DFT results

With ωB97X-D3(BJ), we obtain for gaseous Se2 (name: diselenium) a Hirshfeld net atomic charge on each selenium of 0.00 e and a Hirshfeld spin population per Se atom of 1.